formula & symmetry & method & net magnetic moment μ [μB per atom] \\
\hline
hexagonal YSe & P$\bar{6}$m2, #187 & r2SCAN & 0.43 \\